{"compound": "ZrNi5", "space_group": "#65", "system": "+1.6% axial strain along [010] at fixed cross-section", "method": "GGA-PBEsol", "mean density of states in a window of roughly ±0.2 eV centred on EF [states/eV per atom]": 1.049, "E_strain [meV atom⁻¹]": 2.567, "uniaxial stress σ (positive in tension) [GPa]": 4.029}
{"compound": "Li2Cu", "space_group": "#123", "method": "r2SCAN+SOC", "mean density of states in a window of roughly ±0.2 eV centred on EF [states/eV per atom]": 0.332}
{"compound": "C2SiGe3", "space_group": "#8", "method": "r²SCAN", "mean density of states in a window of roughly ±0.2 eV centred on EF [states/eV per atom]": 0.151}
{"compound": "Ti4AlSiN2", "space_group": "#187", "method": "GGA-PBEsol", "mean density of states in a window of roughly ±0.2 eV centred on EF [states/eV per atom]": 0.450, "VRH shear modulus G [GPa]": 121.3, "Hill Young's modulus EH [GPa]": 296.7, "C11 [GPa]": 314.5, "C12 [GPa]": 93.99, "C13 [GPa]": 116.0}
{"compound": "HfTiAg2", "space_group": "#99", "method": "LDA", "mean density of states in a window of roughly ±0.2 eV centred on EF [states/eV per atom]": 0.548, "Fermi-surface average of vF [10⁵ m/s]": 4.458}
{"compound": "RuCoAl", "space_group": "#63", "method": "optB88-vdW", "mean density of states in a window of roughly ±0.2 eV centred on EF [states/eV per atom]": 1.053, "DOS spin polarization near EF [%]": -31.44, "max. atomic spin moment ms [Bohr magnetons]": 1.535}
{"compound": "InBSb2", "space_group": "P-4m2", "system": "-1.6% uniaxial strain along [001]", "method": "GGA-PBEsol", "mean density of states in a window of roughly ±0.2 eV centred on EF [states/eV per atom]": 0.122, "E_strain [meV atom⁻¹]": 1.486, "uniaxial stress σ (positive in tension) [GPa]": -1.179}
{"compound": "LuRu", "space_group": "Pm-3m", "method": "r2SCAN+SOC", "mean density of states in a window of roughly ±0.2 eV centred on EF [states/eV per atom]": 0.953, "Fermi-surface average of vF [10⁵ m/s]": 5.174, "orientationally averaged unscreened plasma frequency [eV]": 7.238, "(ρλ)_avg over directions [10⁻¹⁶ Ω m²]": 7.056}
{"compound": "Ti2O (dititanium monoxide)", "space_group": "#136", "system": "in the Zr2O lattice", "method": "GGA-PBEsol", "mean density of states in a window of roughly ±0.2 eV centred on EF [states/eV per atom]": 0.923, "orientationally averaged unscreened plasma frequency [eV]": 3.074, "free-carrier plasma energy in the ab plane [eV]": 3.035, "Drude plasma energy ħω_p along the c axis [eV]": 3.149, "(ρλ)_avg over directions [10⁻¹⁶ Ω m²]": 14.06, "(ρλ)_ab [10⁻¹⁶ Ω m²]": 14.38}
{"compound": "Mn2AlSi", "space_group": "P4/mmm", "method": "AM05", "mean density of states in a window of roughly ±0.2 eV centred on EF [states/eV per atom]": 0.992, "Fermi-surface average of vF [10⁵ m/s]": 2.611, "DOS spin polarization near EF [%]": -70.28, "max. atomic spin moment ms [Bohr magnetons]": 1.204}
{"compound": "NbW3Ti2C3", "space_group": "#156", "system": "in the NbW3Mo2C3 lattice", "method": "WC", "mean density of states in a window of roughly ±0.2 eV centred on EF [states/eV per atom]": 0.428}
{"compound": "LaNi2BiC", "space_group": "#63", "method": "rSCAN", "mean density of states in a window of roughly ±0.2 eV centred on EF [states/eV per atom]": 0.691}
{"compound": "InGa4P2Sb3", "space_group": "#160", "system": "at 4 GPa", "method": "LDA", "mean density of states in a window of roughly ±0.2 eV centred on EF [states/eV per atom]": 0.031}
{"compound": "TiMoCu", "space_group": "#129", "system": "biaxially strained by +1.5% in the (100) plane, cell otherwise fixed", "method": "HSE", "mean density of states in a window of roughly ±0.2 eV centred on EF [states/eV per atom]": 0.388}
{"compound": "RuCu", "space_group": "#51", "method": "r²SCAN", "remark": "doubtful", "mean density of states in a window of roughly ±0.2 eV centred on EF [states/eV per atom]": 0.897, "Fermi-surface average of vF [10⁵ m/s]": 3.135}
{"compound": "Sn2C3Si3", "space_group": "#160", "method": "r²SCAN", "mean density of states in a window of roughly ±0.2 eV centred on EF [states/eV per atom]": 0.204}
{"compound": "Ca3Hg2P4", "space_group": "#12", "system": "in the Ca3Zn2P4 lattice", "method": "MS-PBEl", "mean density of states in a window of roughly ±0.2 eV centred on EF [states/eV per atom]": 0.068}
{"compound": "Hf2WPd", "space_group": "P4/mmm", "method": "r²SCAN", "mean density of states in a window of roughly ±0.2 eV centred on EF [states/eV per atom]": 0.632, "Fermi-surface average of vF [10⁵ m/s]": 4.762}
{"compound": "Fe5Ir", "space_group": "#65", "method": "v2-sregTM", "mean density of states in a window of roughly ±0.2 eV centred on EF [states/eV per atom]": 0.637, "DOS spin polarization near EF [%]": 20.81, "max. atomic spin moment ms [Bohr magnetons]": 2.688}
{"compound": "Y2ZnGa", "space_group": "#38", "method": "r²SCAN", "mean density of states in a window of roughly ±0.2 eV centred on EF [states/eV per atom]": 0.856, "Fermi-surface average of vF [10⁵ m/s]": 2.989, "orientationally averaged unscreened plasma frequency [eV]": 3.242, "(ρλ)_avg over directions [10⁻¹⁶ Ω m²]": 18.56}
{"compound": "Y3PdAg2", "space_group": "#123", "method": "HSE", "mean density of states in a window of roughly ±0.2 eV centred on EF [states/eV per atom]": 0.645, "VRH shear modulus G [GPa]": 23.24, "Hill Young's modulus EH [GPa]": 62.98, "C11 [GPa]": 98.55, "C12 [GPa]": 64.66, "C13 [GPa]": 58.79}
{"compound": "Co3Rh", "space_group": "#221", "system": "in the Ir3Rh lattice", "method": "SCAN", "mean density of states in a window of roughly ±0.2 eV centred on EF [states/eV per atom]": 0.907, "Fermi-surface average of vF [10⁵ m/s]": 3.776, "DOS spin polarization near EF [%]": -65.26, "max. atomic spin moment ms [Bohr magnetons]": 2.137}
{"compound": "SrLaAg2Ga2", "space_group": "P-3m1", "system": "+1.2% uniaxial strain along [11-20]", "method": "vdW-DF-C09", "mean density of states in a window of roughly ±0.2 eV centred on EF [states/eV per atom]": 0.801, "E_strain [meV atom⁻¹]": 0.727, "uniaxial stress σ (positive in tension) [GPa]": 0.962}
{"compound": "ScIr2In", "space_group": "Fm-3m", "method": "HSE", "mean density of states in a window of roughly ±0.2 eV centred on EF [states/eV per atom]": 0.086}
{"compound": "Nb5Ta", "space_group": "C2/m", "method": "SOGGA", "mean density of states in a window of roughly ±0.2 eV centred on EF [states/eV per atom]": 1.423}
{"compound": "In2Au2Pd", "space_group": "#164", "method": "HISS+SOC", "mean density of states in a window of roughly ±0.2 eV centred on EF [states/eV per atom]": 0.298}
{"compound": "Ca4AuGa", "space_group": "#123", "method": "HSE", "mean density of states in a window of roughly ±0.2 eV centred on EF [states/eV per atom]": 0.574}
{"compound": "WTaSi2", "space_group": "#187", "method": "SCAN", "mean density of states in a window of roughly ±0.2 eV centred on EF [states/eV per atom]": 0.454, "Fermi-surface average of vF [10⁵ m/s]": 4.800}
{"compound": "ZrAuF6", "space_group": "#2", "method": "GGA-PBEsol", "mean density of states in a window of roughly ±0.2 eV centred on EF [states/eV per atom]": 0.549}
{"compound": "Zn2Cu", "space_group": "#129", "method": "AM05", "mean density of states in a window of roughly ±0.2 eV centred on EF [states/eV per atom]": 0.214}
{"compound": "ZrReS4", "space_group": "Cm", "method": "HISS", "mean density of states in a window of roughly ±0.2 eV centred on EF [states/eV per atom]": 0.150}
{"compound": "ReTiMoS6", "space_group": "P3m1", "method": "HSE06+D3(BJ)", "remark": "doubtful: the cell isn't fully relaxed", "mean density of states in a window of roughly ±0.2 eV centred on EF [states/eV per atom]": 0.256, "DOS spin polarization near EF [%]": 24.50, "max. atomic spin moment ms [Bohr magnetons]": 0.517}